trigonal CSi3Sn4 (P3m1), (0001) plane strained biaxially by +0.75%; DFT (PBEsol); DOS near EF (about ±0.2 eV) 0.147 states/eV per atom; E_strained − E_unstrained 1.248 meV atom⁻¹; average in-plane stress (tensile positive) 1.085 GPa
tetragonal Cu2Ti3 (I4/mmm), with the lattice vectors of Zr3Cu2; DFT-LDA; DOS near EF (about ±0.2 eV) 1.380 states/eV per atom
Mg3Zr (P4/mmm); HSE06 hybrid DFT; DOS near EF (about ±0.2 eV) 0.468 states/eV per atom; mean Fermi speed 6.599 10⁵ m/s
ZrTiPd (P4/nmm); SCAN; DOS near EF (about ±0.2 eV) 0.774 states/eV per atom
Ni5GeAl (P4/mmm); HSE06 hybrid DFT (remark: doubtful: it relaxed to a cell whose proportions differ from the given one's by over 8%); DOS near EF (about ±0.2 eV) 0.300 states/eV per atom
hexagonal Ag2BaSn3 (P6/mmm); BLYP; DOS near EF (about ±0.2 eV) 0.440 states/eV per atom
HfMnAu4 (C2/m), +1.5% shear strain between [010] and [100]; r2SCAN meta-GGA; DOS near EF (about ±0.2 eV) 0.318 states/eV per atom; spin polarization P close to the Fermi level 20.83 %; maximum atom-resolved spin moment 4.359 Bohr magnetons; E_strained − E_unstrained 0.882 meV atom⁻¹; shear stress σs 1.053 GPa
MoRu4Al3 (P4/mmm); MS0; DOS near EF (about ±0.2 eV) 0.321 states/eV per atom
hexagonal lithium monoboride (LiB) (P6_3/mmc); HSEsol; DOS near EF (about ±0.2 eV) 0.127 states/eV per atom
rhombohedral STeV (R-3m); HSE06+D3(BJ); DOS near EF (about ±0.2 eV) 0.268 states/eV per atom; spin polarization P close to the Fermi level 32.30 %; G_VRH 17.01 GPa; Young's modulus E in the Hill approximation 44.70 GPa; elastic stiffness constant C11 78.83 GPa; elastic stiffness constant C12 59.04 GPa
cubic AuCoHfZn (F-43m); DFT (PBEsol) (remark: not the ground state); DOS near EF (about ±0.2 eV) 0.719 states/eV per atom; mean Fermi speed 3.933 10⁵ m/s; spin polarization P close to the Fermi level -21.23 %; elastic stiffness constant C11 146.7 GPa; elastic stiffness constant C12 165.2 GPa; elastic stiffness constant C44 52.08 GPa
monoclinic BGa2InSb4 (Pm); r2SCAN meta-GGA; DOS near EF (about ±0.2 eV) 0.040 states/eV per atom